| compound | space group | case | method | calculated lowest direct band-gap energy E_dir [eV] | hole effective mass mh* harmonically averaged over directions [m_e] | E_strained − E_unstrained [meV atom⁻¹] | average in-plane normal stress (+ tensile, − compressive) [GPa] |
|---|---|---|---|---|---|---|---|
| C7H4Cl2O | P2_1, monoclinic | +3% biaxial strain parallel to (001) | HSE06+D3 | 3.933 | 3.283 | 0.540 | 0.438 |